Computed values

| Compound | System | Method | Remark | log10 of the rate constant from the adsorbed state in s⁻¹ at 250 °C |
|---|---|---|---|---|
| HfO$_{2}$(-111) (monoclinic, hydroxylated, terminal OH 2.3/nm², bridging OH 2.3/nm²) | reaction O-H* + Ru(EtCp)2 → O-Ru(EtCp)* + EtCpH (Ru(EtCp)2 = bis(ethylcyclopentadienyl)ruthenium) at a full inhibitor layer of (dimethylamino)trimethylsilane (bound by SiMe3(NMe2) + H* → SiC3H9* + C2H7N; 3.1 per nm²), 1.31 nm² slab cell, gas phase at 10 Pa | transition-state theory on ωB97M-V//r2SCAN+rVV10 | not checked against measurements; crowded by its periodic images; from a constrained structure, not a true saddle; with estimated vibrations | -48.8 |